Calculations on an Ir2Si contact to Si(111), with Ga segregated at the interface with r2SCAN with HSE06 band edges (remark: this method failed its lab check) yield an electron barrier height of 0.82 eV and a hole barrier height of 0.30 eV.
Calculations on a Ca3Ti2O7(100)/Ca2GeO4(010) junction with r2SCAN+rVV10 with HSE06 band edges yield a valence-band offset (Ca3Ti2O7 minus Ca2GeO4) of 1.39 eV and a conduction-band offset (Ca3Ti2O7 minus Ca2GeO4) of -0.03 eV.